Calculated properties

[r²SCAN] V_OH defect (one H inside an O vacancy) in amorphous InGaZnO₄, q = +1, H–Ga = 1.63 Å, H–In = 2.13 Å, nearest O at 2.70 Å from H (remark: a learned potential made the glass; this method's wavenumbers just missed their lab check): wavenumber of the stiffest harmonic H mode = 1639 cm^-1, Bader charge on H = -0.46 e